At the Boltzmann transport at a constant relaxation time (r2SCAN's bands fitted to HSE06's, with spin-orbit coupling) level, rhombohedral Bi3InTe6 [R3m, no. 160] (temperature: 300, bands: hse06, doping: 19) shows a p-type Seebeck coefficient S (10¹⁹ cm⁻³, 300 K, CRTA) of 119 uV/K, a hole inertial (conductivity) effective mass at 300 K for p = 10¹⁹ cm⁻³ of 0.30 m₀, a N_v*K* for 10¹⁹ holes/cm³ at T = 300 K of 1.3, a (S²σ)_max for hole doping (CRTA, τ = 10 fs, T = 300 K) of 2.1 μW/(cm K²), a best-axis power factor S²σ at optimal hole doping at 300 K for a relaxation time of 10 fs of 2.6 μW/(cm K²) and a p-type power factor anisotropy at 300 K (best-axis peak over worst-axis value at the same doping) of 2.5.
At the Boltzmann transport at a constant relaxation time (r2SCAN's bands fitted to HSE06's, with spin-orbit coupling) level, tetragonal Ag2ZnGeTe4 [I-4, no. 82] (temperature: 300, bands: hse06, doping: 19) shows a p-type Seebeck coefficient S (10¹⁹ cm⁻³, 300 K, CRTA) of 193 uV/K, a hole inertial (conductivity) effective mass at 300 K for p = 10¹⁹ cm⁻³ of 0.37 m₀, a N_v*K* for 10¹⁹ holes/cm³ at T = 300 K of 1.2, a (S²σ)_max for hole doping (CRTA, τ = 10 fs, T = 300 K) of 4.5 μW/(cm K²), a best-axis power factor S²σ at optimal hole doping at 300 K for a relaxation time of 10 fs of 5.1 μW/(cm K²) and a p-type power factor anisotropy at 300 K (best-axis peak over worst-axis value at the same doping) of 1.3.
At the Boltzmann transport at a constant relaxation time (r2SCAN's bands fitted to HSE06's, with spin-orbit coupling) level, zinc-blende Ge0.5Si0.5 [F-43m, no. 216] (temperature: 300, bands: hse06, doping: 19) shows a p-type Seebeck coefficient S (10¹⁹ cm⁻³, 300 K, CRTA) of 239.6 uV/K, a hole inertial (conductivity) effective mass at 300 K for p = 10¹⁹ cm⁻³ of 0.32 m₀, a N_v*K* for 10¹⁹ holes/cm³ at T = 300 K of 2.7, a (S²σ)_max for hole doping (CRTA, τ = 10 fs, T = 300 K) of 8.8 μW/(cm K²), a best-axis power factor S²σ at optimal hole doping at 300 K for a relaxation time of 10 fs of 8.8 μW/(cm K²) and a p-type power factor anisotropy at 300 K (best-axis peak over worst-axis value at the same doping) of 1.0.
At the Boltzmann transport at a constant relaxation time (r2SCAN's bands fitted to HSE06's, with spin-orbit coupling) level, monoclinic BiSb3Te6 [Pm, no. 6] (temperature: 300, bands: hse06, doping: 19) shows a p-type Seebeck coefficient S (10¹⁹ cm⁻³, 300 K, CRTA) of 260 uV/K, a hole inertial (conductivity) effective mass at 300 K for p = 10¹⁹ cm⁻³ of 0.15 m₀, a N_v*K* for 10¹⁹ holes/cm³ at T = 300 K of 10.8, a (S²σ)_max for hole doping (CRTA, τ = 10 fs, T = 300 K) of 19.1 μW/(cm K²), a best-axis power factor S²σ at optimal hole doping at 300 K for a relaxation time of 10 fs of 22.7 μW/(cm K²) and a p-type power factor anisotropy at 300 K (best-axis peak over worst-axis value at the same doping) of 1.9.
At the Boltzmann transport at a constant relaxation time (r2SCAN's bands fitted to HSE06's, with spin-orbit coupling) level, ilmenite-type CuVO3 [R-3, no. 148] (temperature: 300, bands: hse06, doping: 19) shows a p-type Seebeck coefficient S (10¹⁹ cm⁻³, 300 K, CRTA) of 628 uV/K, a hole inertial (conductivity) effective mass at 300 K for p = 10¹⁹ cm⁻³ of 4.31 m₀, a N_v*K* for 10¹⁹ holes/cm³ at T = 300 K of 5.3, a (S²σ)_max for hole doping (CRTA, τ = 10 fs, T = 300 K) of 34.7 μW/(cm K²), a best-axis power factor S²σ at optimal hole doping at 300 K for a relaxation time of 10 fs of 35.7 μW/(cm K²) and a p-type power factor anisotropy at 300 K (best-axis peak over worst-axis value at the same doping) of 1.1.
At the Boltzmann transport at a constant relaxation time (r2SCAN's bands fitted to HSE06's, with spin-orbit coupling) level, pyrite-type CdSe2 [Pa-3] (temperature: 300, bands: hse06, doping: 19) shows a p-type Seebeck coefficient S (10¹⁹ cm⁻³, 300 K, CRTA) of 331 uV/K, a hole inertial (conductivity) effective mass at 300 K for p = 10¹⁹ cm⁻³ of 0.47 m₀, a N_v*K* for 10¹⁹ holes/cm³ at T = 300 K of 4.6, a (S²σ)_max for hole doping (CRTA, τ = 10 fs, T = 300 K) of 13.2 μW/(cm K²), a best-axis power factor S²σ at optimal hole doping at 300 K for a relaxation time of 10 fs of 13.2 μW/(cm K²) and a p-type power factor anisotropy at 300 K (best-axis peak over worst-axis value at the same doping) of 1.0.